{"formula": "Cu2Al2SSe3", "sg": "C2", "case": "Te substituting for Se (site 2 of 2), 1 in 18", "xc": "r2SCAN", "cell parameter a [angstrom]": 12.23, "cell length b [angstrom]": 5.539, "lattice parameter c [angstrom]": 5.534, "average of the 4 shortest interatomic distances from the doping site [angstrom]": 2.559, "volume change per atom [%]": 1.071}
{"formula": "ordered HfS1.75Se0.25", "sg": "Cm", "xc": "r²SCAN+D3(BJ)", "cell parameter a [angstrom]": 13.45, "cell length b [angstrom]": 3.645, "lattice parameter c [angstrom]": 12.62, "ρ [g cm⁻³]": 6.186, "avg. NN distance r_NN [angstrom]": 2.546, "∠(a, c) of the conventional cell [°]": 118.0}
{"formula": "MnNi5 intermetallic", "case": "film, in (10-10) orientation,, t_film ≈ 7 Å, surface ∥ parent {11-20}_hex", "xc": "PBEsol", "cell parameter a [angstrom]": 4.023, "cell length b [angstrom]": 4.283, "avg. NN distance r_NN [angstrom]": 2.406, "geometric thickness (center to center of the outermost atoms) [angstrom]": 6.058}
{"formula": "Sc5Ge3", "sg": "P63/mcm", "case": "Nb substituting for Sc (8-fold site), 5% Nb", "xc": "r2SCAN", "cell parameter a [angstrom]": 7.934, "lattice parameter c [angstrom]": 5.842, "average of the 8 shortest interatomic distances from the doping site [angstrom]": 2.825, "volume change per atom [%]": -1.050}
{"formula": "Rb4HCl3", "sg": "Cmmm", "case": "Te substituting for Cl (site 1 of 2), 1 in 12", "xc": "r2SCAN", "cell parameter a [angstrom]": 9.184, "cell length b [angstrom]": 13.12, "lattice parameter c [angstrom]": 4.683, "average of the 6 shortest interatomic distances from the doping site [angstrom]": 3.583, "volume change per atom [%]": 2.331}
{"formula": "Zr10AlSnSb4 (zirconium aluminum tin antimonide)", "sg": "I422", "xc": "r2SCAN", "cell parameter a [angstrom]": 11.19, "lattice parameter c [angstrom]": 5.602}
{"formula": "Ag1 At1 In2 Po3", "sg": "P1", "xc": "PBEsol", "cell parameter a [angstrom]": 4.569, "cell length b [angstrom]": 7.781, "lattice parameter c [angstrom]": 7.979}
{"formula": "B2 Ge1 Ir5 Mg2", "sg": "P4/mbm", "case": "C-for-B substitution, site fraction 1/8", "xc": "r2SCAN", "cell parameter a [angstrom]": 9.407, "lattice parameter c [angstrom]": 2.918, "average of the 6 shortest interatomic distances from the doping site [angstrom]": 2.154, "volume change per atom [%]": -0.082}
{"formula": "Ca3CoIn3Sn2 intermetallic", "sg": "P-62m", "xc": "r2SCAN", "cell parameter a [angstrom]": 8.077, "lattice parameter c [angstrom]": 3.923}
{"formula": "Sr2Cu intermetallic", "sg": "C2/m", "xc": "r2SCAN", "cell parameter a [angstrom]": 15.79, "cell length b [angstrom]": 4.349, "lattice parameter c [angstrom]": 6.888, "ρ [g cm⁻³]": 3.408, "avg. NN distance r_NN [angstrom]": 2.902, "∠(a, c) of the conventional cell [°]": 100.2}
{"formula": "SrMgH4 (strontium magnesium hydride)", "sg": "Cmc2_1", "case": "Ba-for-Sr substitution, site fraction 1/8", "xc": "PBEsol", "cell parameter a [angstrom]": 3.971, "cell length b [angstrom]": 13.33, "lattice parameter c [angstrom]": 5.522, "average of the 10 shortest interatomic distances from the doping site [angstrom]": 2.663, "volume change per atom [%]": 1.157}
{"formula": "N2 O1 Ti2", "sg": "Cmc2_1", "xc": "HSE06", "cell parameter a [angstrom]": 10.01, "cell length b [angstrom]": 5.985, "lattice parameter c [angstrom]": 5.406, "ρ [g cm⁻³]": 2.865, "avg. NN distance r_NN [angstrom]": 1.839, "shortest nearest-neighbor distance [angstrom]": 1.805}